| crystal | space group | system | functional | remark | result |
|---|---|---|---|---|---|
| PdSnTe4 | C2/m, no. 12 | - | rVV10 | - | average DOS within approximately ±0.2 eV of the Fermi level 0.382 states/eV per atom; polycrystalline shear modulus in the Voigt-Reuss-Hill approximation 11.72 GPa; isotropic Young's modulus in the Voigt–Reuss–Hill (VRH) scheme 32.14 GPa; Poisson's ratio (Hill) 0.371 |
| BaSrCuZn | R3m, no. 160 | - | HSE06 | - | average DOS within approximately ±0.2 eV of the Fermi level 0.677 states/eV per atom |
| Y5SbP4 | Immm | - | AM05 | - | average DOS within approximately ±0.2 eV of the Fermi level 0.135 states/eV per atom |
| V5Pt | C2/m | on the lattice of Ta5Pt | PBEsol | - | average DOS within approximately ±0.2 eV of the Fermi level 1.144 states/eV per atom |
| SrHfNiAs2 | I-4m2, no. 119 | with the lattice vectors of SrTiNiAs2 | r2SCAN+rVV10 | - | average DOS within approximately ±0.2 eV of the Fermi level 0.084 states/eV per atom |
| Rh3Zn | P63/mmc, no. 194 | with the lattice vectors of Cu3Zn | LDA | - | average DOS within approximately ±0.2 eV of the Fermi level 1.045 states/eV per atom |
| Nb3B2 | P4/mbm, no. 127 | with the lattice vectors of V3B2 | r2SCAN+D3(BJ)+SOC | - | average DOS within approximately ±0.2 eV of the Fermi level 0.218 states/eV per atom |
| IrRhZnAl | F-43m, no. 216 | - | HSE06 | - | average DOS within approximately ±0.2 eV of the Fermi level 0.190 states/eV per atom; avg. Fermi velocity v_F 12.05 10⁵ m/s; polycrystalline shear modulus in the Voigt-Reuss-Hill approximation 118.5 GPa; isotropic Young's modulus in the Voigt–Reuss–Hill (VRH) scheme 302.3 GPa; elastic modulus C11 370.0 GPa; elastic modulus C12 152.0 GPa |
| LaPtIn3 | I4mm, no. 107 | - | r2SCAN+rVV10 | - | average DOS within approximately ±0.2 eV of the Fermi level 0.461 states/eV per atom; free-carrier plasma energy averaged over all directions 4.768 eV; bare in-plane plasma frequency ω_p,ab 4.952 eV; bare c-axis plasma frequency ω_p,c 4.377 eV; orientation-averaged ρλ product 15.17 10⁻¹⁶ Ω m²; ab-plane ρ × λ 13.97 10⁻¹⁶ Ω m² |
| KSrMg4 | F-43m, no. 216 | - | HSE06 | doubtful | average DOS within approximately ±0.2 eV of the Fermi level 0.742 states/eV per atom |
| TaPt | Pmma, no. 51 | - | optB86b-vdW | doubtful: the average over energy may be far from the value at the Fermi level itself, and can even change the other way | average DOS within approximately ±0.2 eV of the Fermi level 0.828 states/eV per atom |
| Ca3ZnAl3Ga2 | P-62m, no. 189 | - | PBEsol | - | average DOS within approximately ±0.2 eV of the Fermi level 0.392 states/eV per atom; polycrystalline shear modulus in the Voigt-Reuss-Hill approximation 39.81 GPa; isotropic Young's modulus in the Voigt–Reuss–Hill (VRH) scheme 96.53 GPa; elastic modulus C11 98.36 GPa; elastic modulus C12 22.91 GPa; elastic modulus C13 43.75 GPa |
| AgAl5 | P2/m, no. 10 | - | HSE06 | - | average DOS within approximately ±0.2 eV of the Fermi level 0.307 states/eV per atom |
| Ta5Cr | P-3m1, no. 164 | - | HSE06 | - | average DOS within approximately ±0.2 eV of the Fermi level 0.787 states/eV per atom |
| TiPdCoGa | F-43m, no. 216 | - | HSE12s | - | average DOS within approximately ±0.2 eV of the Fermi level 0.231 states/eV per atom; spin polarization near E_F 51.36 %; highest spin magnetic moment among all atomic sites 1.987 μB |
| Nb3Ti4Mo | P4/mmm | - | optB88-vdW | - | average DOS within approximately ±0.2 eV of the Fermi level 1.913 states/eV per atom |
| WMoRuNi | Pmm2, no. 25 | - | LDA | - | average DOS within approximately ±0.2 eV of the Fermi level 0.913 states/eV per atom; avg. Fermi velocity v_F 3.574 10⁵ m/s |
| nickel selenide (NiSe) | R-3m, no. 166 | - | LDA | - | average DOS within approximately ±0.2 eV of the Fermi level 0.749 states/eV per atom; avg. Fermi velocity v_F 4.122 10⁵ m/s |
| Ta2IrPtCu2Al2 | P-4m2 | - | HSE06 | - | average DOS within approximately ±0.2 eV of the Fermi level 0.338 states/eV per atom |
| C15 HfNi2 | Fd-3m, no. 227 | - | HSE06 | - | average DOS within approximately ±0.2 eV of the Fermi level 0.355 states/eV per atom |
| Ti3MoRu2 | P4/mmm, no. 123 | - | r2SCAN | - | average DOS within approximately ±0.2 eV of the Fermi level 0.632 states/eV per atom |
| Ta4Cr | R-3m | - | LDA | - | average DOS within approximately ±0.2 eV of the Fermi level 1.151 states/eV per atom |
| Nb4InC2P | P-6m2, no. 187 | - | HSE06 | - | average DOS within approximately ±0.2 eV of the Fermi level 0.369 states/eV per atom |
| MgY4Zn2Al | R-3m, no. 166 | - | LDA | - | average DOS within approximately ±0.2 eV of the Fermi level 1.033 states/eV per atom |